Crystal, System, Method, Remark, net per-cycle Ru growth at 100 °C [atoms/nm²], net per-cycle Ru growth at 200 °C [atoms/nm²], net per-cycle Ru growth at 300 °C [atoms/nm²], net per-cycle Ru growth at 400 °C [atoms/nm²]
"thermal ALD of Ru on Ru(0001) from Ru(C6H6)(chd), then HI, then H2", "doses: 10 Pa for 2 s then 100 Pa for 10 s then 100 Pa for 10 s, with 5 s purges, chd: 1,3-cyclohexadiene", a mean-field microkinetic model on RPBE//rev-vdW-DF2 (worse than guessing on published processes), "this model missed its lab check; the model has no sink for the precursor's carbon, so any that stays limits growth; no growth of Ru; that may be false, as this functional puts deposition too far uphill", 0.00, 0.00, 0.00, 0.00